{"formula": "CH3F adsorbed on Al-terminated θ-CuAl2(001)", "xc": "detailed balance with unit sticking on r2SCAN+rVV10//rev-vdW-DF2", "remark": "the same calculation in rev-vdW-DF2 missed its lab check on binding energies", "log10 of the desorption rate constant in s⁻¹ (200 °C)": 11.7, "log10 of the desorption rate constant in s⁻¹ (300 °C)": 12.1, "log10 of the desorption rate constant in s⁻¹ (400 °C)": 12.3}
{"formula": "Al(CH3CH(CH2)CH3)F2 adsorbed on Al/Co-terminated CoAl(110)", "xc": "detailed balance with unit sticking on RPBE//rev-vdW-DF2", "remark": "the same calculation in rev-vdW-DF2 missed its lab check on binding energies", "log10 of the desorption rate constant in s⁻¹ (200 °C)": 10.9, "log10 of the desorption rate constant in s⁻¹ (300 °C)": 12.2, "log10 of the desorption rate constant in s⁻¹ (400 °C)": 13.0}
{"formula": "C2H6 adsorbed on CsCl-type RuSi(110) with Ru/Si termination", "xc": "detailed balance with unit sticking on rev-vdW-DF2", "remark": "this method missed its lab check on binding energies", "log10 of the desorption rate constant in s⁻¹ (200 °C)": 11.9, "log10 of the desorption rate constant in s⁻¹ (300 °C)": 12.2, "log10 of the desorption rate constant in s⁻¹ (400 °C)": 12.4}
{"formula": "cyclo-CH2CH2CH2CH2CH2CH2 adsorption structure on Ru(10-11)", "xc": "detailed balance with unit sticking on rev-vdW-DF2", "remark": "this method missed its lab check on binding energies", "log10 of the desorption rate constant in s⁻¹ (200 °C)": 7.7, "log10 of the desorption rate constant in s⁻¹ (300 °C)": 9.0, "log10 of the desorption rate constant in s⁻¹ (400 °C)": 9.9}
{"formula": "CH3F* on Si-terminated PtSi(011) (setting with b < a < c)", "xc": "detailed balance with unit sticking on r2SCAN+rVV10//rev-vdW-DF2", "remark": "the same calculation in rev-vdW-DF2 missed its lab check on binding energies", "log10 of the desorption rate constant in s⁻¹ (200 °C)": 11.8, "log10 of the desorption rate constant in s⁻¹ (300 °C)": 12.1, "log10 of the desorption rate constant in s⁻¹ (400 °C)": 12.2}
{"formula": "CH3CCH adsorbed on Si/Ti-terminated C54-TiSi2(131) (axes a < b < c)", "xc": "detailed balance with unit sticking on RPBE//rev-vdW-DF2", "remark": "the same calculation in rev-vdW-DF2 missed its lab check on binding energies", "log10 of the desorption rate constant in s⁻¹ (200 °C)": -2.2, "log10 of the desorption rate constant in s⁻¹ (300 °C)": 1.2, "log10 of the desorption rate constant in s⁻¹ (400 °C)": 3.7}
{"formula": "HiPr-amd adsorbed on Cu(111)", "case": "HiPr-amd: N,N'-diisopropylacetamidine", "xc": "detailed balance with unit sticking on r2SCAN+rVV10//rev-vdW-DF2", "remark": "the same calculation in rev-vdW-DF2 missed its lab check on binding energies", "log10 of the desorption rate constant in s⁻¹ (200 °C)": 4.6, "log10 of the desorption rate constant in s⁻¹ (300 °C)": 6.9, "log10 of the desorption rate constant in s⁻¹ (400 °C)": 8.6}
{"formula": "SiF2/CoSi2(110) with mixed Co/Si termination", "xc": "detailed balance with unit sticking on rev-vdW-DF2", "remark": "this method missed its lab check on binding energies", "log10 of the desorption rate constant in s⁻¹ (200 °C)": -3.0, "log10 of the desorption rate constant in s⁻¹ (300 °C)": 0.4, "log10 of the desorption rate constant in s⁻¹ (400 °C)": 2.8}
{"formula": "adsorbed BF3 on Mo(321)", "xc": "detailed balance with unit sticking on r2SCAN+rVV10//rev-vdW-DF2", "remark": "the same calculation in rev-vdW-DF2 missed its lab check on binding energies", "log10 of the desorption rate constant in s⁻¹ (200 °C)": 5.3, "log10 of the desorption rate constant in s⁻¹ (300 °C)": 7.1, "log10 of the desorption rate constant in s⁻¹ (400 °C)": 8.3}
{"formula": "SiCl3I* on Si-terminated IrSi(011) (setting with b < a < c)", "xc": "detailed balance with unit sticking on optB88-vdW//rev-vdW-DF2", "remark": "the same calculation in rev-vdW-DF2 missed its lab check on binding energies", "log10 of the desorption rate constant in s⁻¹ (200 °C)": 9.7, "log10 of the desorption rate constant in s⁻¹ (300 °C)": 10.8, "log10 of the desorption rate constant in s⁻¹ (400 °C)": 11.6}
{"formula": "cyclic CH(SiH3)CHCHCHCH adsorbed on Si-terminated TaSi2(10-12)", "xc": "detailed balance with unit sticking on rev-vdW-DF2", "remark": "this method missed its lab check on binding energies; an adsorbed state has a lower form, perhaps behind a barrier; some starts fell apart, so it may be short-lived", "log10 of the desorption rate constant in s⁻¹ (200 °C)": 6.9, "log10 of the desorption rate constant in s⁻¹ (300 °C)": 8.9, "log10 of the desorption rate constant in s⁻¹ (400 °C)": 10.3}
{"formula": "CH3* on Si-terminated t-MoSi2(112)", "xc": "detailed balance with unit sticking on RPBE//rev-vdW-DF2", "remark": "the same calculation in rev-vdW-DF2 missed its lab check on binding energies", "log10 of the desorption rate constant in s⁻¹ (200 °C)": -8.9, "log10 of the desorption rate constant in s⁻¹ (300 °C)": -4.6, "log10 of the desorption rate constant in s⁻¹ (400 °C)": -1.5}
{"formula": "CH3NC(CH3)NCH2/NiAl(110) with mixed Al/Ni termination", "xc": "detailed balance with unit sticking on r2SCAN+rVV10//rev-vdW-DF2", "remark": "the same calculation in rev-vdW-DF2 missed its lab check on binding energies", "log10 of the desorption rate constant in s⁻¹ (200 °C)": -9.0, "log10 of the desorption rate constant in s⁻¹ (300 °C)": -4.1, "log10 of the desorption rate constant in s⁻¹ (400 °C)": -0.7}
{"formula": "CH3C(CH2)OH adsorbed on Rh(211)", "xc": "detailed balance with unit sticking on RPBE//rev-vdW-DF2", "remark": "the same calculation in rev-vdW-DF2 missed its lab check on binding energies", "log10 of the desorption rate constant in s⁻¹ (200 °C)": 10.6, "log10 of the desorption rate constant in s⁻¹ (300 °C)": 11.8, "log10 of the desorption rate constant in s⁻¹ (400 °C)": 12.6}
{"formula": "SiH3F/NiSi(111) with mixed Ni/Si termination", "xc": "detailed balance with unit sticking on rev-vdW-DF2", "remark": "this method missed its lab check on binding energies", "log10 of the desorption rate constant in s⁻¹ (200 °C)": 12.0, "log10 of the desorption rate constant in s⁻¹ (300 °C)": 12.4, "log10 of the desorption rate constant in s⁻¹ (400 °C)": 12.7}
{"formula": "IrF3/IrAl(110) with mixed Al/Ir termination", "xc": "detailed balance with unit sticking on RPBE//rev-vdW-DF2", "remark": "the same calculation in rev-vdW-DF2 missed its lab check on binding energies", "log10 of the desorption rate constant in s⁻¹ (200 °C)": -25.8, "log10 of the desorption rate constant in s⁻¹ (300 °C)": -18.0, "log10 of the desorption rate constant in s⁻¹ (400 °C)": -12.6}
{"formula": "adsorbed CH3 on Ir(111)", "xc": "detailed balance with unit sticking on rev-vdW-DF2", "remark": "this method missed its lab check on binding energies", "log10 of the desorption rate constant in s⁻¹ (200 °C)": -6.7, "log10 of the desorption rate constant in s⁻¹ (300 °C)": -2.8, "log10 of the desorption rate constant in s⁻¹ (400 °C)": -0.1}
{"formula": "MoOCl3 adsorbed on Mo/N-terminated β-Mo2N(001)", "xc": "detailed balance with unit sticking on rev-vdW-DF2", "remark": "this method missed its lab check on binding energies", "log10 of the desorption rate constant in s⁻¹ (200 °C)": -39.4, "log10 of the desorption rate constant in s⁻¹ (300 °C)": -29.1, "log10 of the desorption rate constant in s⁻¹ (400 °C)": -21.8}
{"formula": "C2H4 on Si-terminated NbSi2(10-12)", "xc": "detailed balance with unit sticking on optB88-vdW//rev-vdW-DF2", "remark": "the same calculation in rev-vdW-DF2 missed its lab check on binding energies", "log10 of the desorption rate constant in s⁻¹ (200 °C)": 6.0, "log10 of the desorption rate constant in s⁻¹ (300 °C)": 7.9, "log10 of the desorption rate constant in s⁻¹ (400 °C)": 9.3}
{"formula": "SiF3N(CH3)2 adsorbed on Si-terminated NiSi2(111)", "xc": "detailed balance with unit sticking on optB88-vdW//rev-vdW-DF2", "remark": "the same calculation in rev-vdW-DF2 missed its lab check on binding energies", "log10 of the desorption rate constant in s⁻¹ (200 °C)": 11.1, "log10 of the desorption rate constant in s⁻¹ (300 °C)": 12.0, "log10 of the desorption rate constant in s⁻¹ (400 °C)": 12.6}
{"formula": "CH3CH2CH3 adsorbed on Al-terminated Al3Ti(110)", "xc": "detailed balance with unit sticking on r2SCAN+rVV10//rev-vdW-DF2", "remark": "the same calculation in rev-vdW-DF2 missed its lab check on binding energies", "log10 of the desorption rate constant in s⁻¹ (200 °C)": 12.5, "log10 of the desorption rate constant in s⁻¹ (300 °C)": 12.8, "log10 of the desorption rate constant in s⁻¹ (400 °C)": 13.0}
{"formula": "AlF3 on Al-terminated γ-TiAl(110)", "xc": "detailed balance with unit sticking on RPBE//rev-vdW-DF2", "remark": "the same calculation in rev-vdW-DF2 missed its lab check on binding energies", "log10 of the desorption rate constant in s⁻¹ (200 °C)": -0.2, "log10 of the desorption rate constant in s⁻¹ (300 °C)": 2.7, "log10 of the desorption rate constant in s⁻¹ (400 °C)": 4.7}
{"formula": "TiI4/Ti5Si3(0001) with mixed Si/Ti termination", "xc": "detailed balance with unit sticking on optB88-vdW//rev-vdW-DF2", "remark": "the same calculation in rev-vdW-DF2 missed its lab check on binding energies; its magnetic state may differ from rev-vdW-DF2's; the program warned about an electronic state; some starts fell apart, so it may be short-lived", "log10 of the desorption rate constant in s⁻¹ (200 °C)": -19.3, "log10 of the desorption rate constant in s⁻¹ (300 °C)": -13.0, "log10 of the desorption rate constant in s⁻¹ (400 °C)": -8.5}
{"formula": "AlFI2/RhAl(110) with mixed Al/Rh termination", "xc": "detailed balance with unit sticking on r2SCAN+rVV10//rev-vdW-DF2", "remark": "the same calculation in rev-vdW-DF2 missed its lab check on binding energies; a bond is so stretched that an adsorbate may be little more than its pieces; some starts fell apart, so it may be short-lived", "log10 of the desorption rate constant in s⁻¹ (200 °C)": -19.4, "log10 of the desorption rate constant in s⁻¹ (300 °C)": -13.1, "log10 of the desorption rate constant in s⁻¹ (400 °C)": -8.7}
{"formula": "Al(C2H5)2Cl/Al3Sc(111) with mixed Al/Sc termination", "xc": "detailed balance with unit sticking on optB88-vdW//rev-vdW-DF2", "remark": "the same calculation in rev-vdW-DF2 missed its lab check on binding energies", "log10 of the desorption rate constant in s⁻¹ (200 °C)": -0.6, "log10 of the desorption rate constant in s⁻¹ (300 °C)": 2.5, "log10 of the desorption rate constant in s⁻¹ (400 °C)": 4.7}
{"formula": "CpH adsorbed on Si-terminated ZrSi2(021) (axes c < a < b)", "xc": "detailed balance with unit sticking on r2SCAN+rVV10//rev-vdW-DF2", "remark": "the same calculation in rev-vdW-DF2 missed its lab check on binding energies", "log10 of the desorption rate constant in s⁻¹ (200 °C)": 0.3, "log10 of the desorption rate constant in s⁻¹ (300 °C)": 3.4, "log10 of the desorption rate constant in s⁻¹ (400 °C)": 5.5}
{"formula": "MoO2I on Si-terminated Mo3Si(110)", "xc": "detailed balance with unit sticking on optB88-vdW//rev-vdW-DF2", "remark": "the same calculation in rev-vdW-DF2 missed its lab check on binding energies", "log10 of the desorption rate constant in s⁻¹ (200 °C)": -29.4, "log10 of the desorption rate constant in s⁻¹ (300 °C)": -21.0, "log10 of the desorption rate constant in s⁻¹ (400 °C)": -15.1}
{"formula": "AlCpCl2 adsorbed on Al-terminated Al3Ta(110)", "xc": "detailed balance with unit sticking on rev-vdW-DF2", "remark": "this method missed its lab check on binding energies", "log10 of the desorption rate constant in s⁻¹ (200 °C)": -7.7, "log10 of the desorption rate constant in s⁻¹ (300 °C)": -3.3, "log10 of the desorption rate constant in s⁻¹ (400 °C)": -0.2}
{"formula": "PH3 on δ-Ni2Si(100), Ni-terminated, in the b < a < c axis setting", "xc": "detailed balance with unit sticking on optB88-vdW//rev-vdW-DF2", "remark": "the same calculation in rev-vdW-DF2 missed its lab check on binding energies", "log10 of the desorption rate constant in s⁻¹ (200 °C)": 0.3, "log10 of the desorption rate constant in s⁻¹ (300 °C)": 2.8, "log10 of the desorption rate constant in s⁻¹ (400 °C)": 4.6}
{"formula": "Al(CH3CH(CH2)CH3)2Cp adsorbed on Al-terminated RuAl(100)", "xc": "detailed balance with unit sticking on r2SCAN+rVV10//rev-vdW-DF2", "remark": "the same calculation in rev-vdW-DF2 missed its lab check on binding energies", "log10 of the desorption rate constant in s⁻¹ (200 °C)": 1.3, "log10 of the desorption rate constant in s⁻¹ (300 °C)": 4.7, "log10 of the desorption rate constant in s⁻¹ (400 °C)": 7.0}
{"formula": "Zn adatom on Ni(111)", "xc": "detailed balance with unit sticking on optB88-vdW//rev-vdW-DF2", "remark": "the same calculation in rev-vdW-DF2 missed its lab check on binding energies", "log10 of the desorption rate constant in s⁻¹ (200 °C)": -1.6, "log10 of the desorption rate constant in s⁻¹ (300 °C)": 1.0, "log10 of the desorption rate constant in s⁻¹ (400 °C)": 2.9}
{"formula": "NH3 adsorbed on N-terminated ε-TaN(10-11)", "xc": "detailed balance with unit sticking on r2SCAN+rVV10//rev-vdW-DF2", "remark": "the same calculation in rev-vdW-DF2 missed its lab check on binding energies", "log10 of the desorption rate constant in s⁻¹ (200 °C)": -2.9, "log10 of the desorption rate constant in s⁻¹ (300 °C)": 0.2, "log10 of the desorption rate constant in s⁻¹ (400 °C)": 2.5}